Simulation summary

amorphous Al$_{2}$O$_{3}$–SnO$_{2}$–In$_{2}$O$_{3}$–Ga$_{2}$O$_{3}$ (26.7 mol% Al$_{2}$O$_{3}$, 47.3 mol% SnO$_{2}$, 15.3 mol% In$_{2}$O$_{3}$, 10.7 mol% Ga$_{2}$O$_{3}$) was studied in r2SCAN+rVV10 (remark: a learned potential made the glass), where its κ$_{min}$ (Cahill-Pohl, 300 K) equals 1.1 W m⁻¹ K⁻¹, its Cahill-Pohl minimum thermal conductivity at high temperature equals 1.2 W m⁻¹ K⁻¹, its longitudinal sound velocity v$_{l}$ equals 5.70 km/s and its transverse sound velocity equals 3.00 km/s.
amorphous Ge26As19Sn5Te50 was studied in r2SCAN+rVV10 (remark: a learned potential made the glass; its conductivities tend to be high), where its κ$_{min}$ (Cahill-Pohl, 300 K) equals 0.28 W m⁻¹ K⁻¹, its Cahill-Pohl minimum thermal conductivity at high temperature equals 0.28 W m⁻¹ K⁻¹, its longitudinal sound velocity v$_{l}$ equals 2.40 km/s and its transverse sound velocity equals 1.33 km/s.
amorphous Al$_{0.4}$Si$_{0.4}$Ca$_{0.2}$O$_{1.01}$N$_{0.39}$ was studied in r2SCAN+rVV10 (remark: a learned potential made the glass), where its κ$_{min}$ (Cahill-Pohl, 300 K) equals 1.3 W m⁻¹ K⁻¹, its Cahill-Pohl minimum thermal conductivity at high temperature equals 1.6 W m⁻¹ K⁻¹, its longitudinal sound velocity v$_{l}$ equals 7.23 km/s and its transverse sound velocity equals 4.02 km/s.
amorphous Si$_{0.65}$Al$_{0.35}$O$_{0.68}$N$_{0.76}$ was studied in r2SCAN+rVV10 (remark: a learned potential made the glass), where its κ$_{min}$ (Cahill-Pohl, 300 K) equals 1.4 W m⁻¹ K⁻¹, its Cahill-Pohl minimum thermal conductivity at high temperature equals 2.0 W m⁻¹ K⁻¹, its longitudinal sound velocity v$_{l}$ equals 8.49 km/s and its transverse sound velocity equals 4.83 km/s.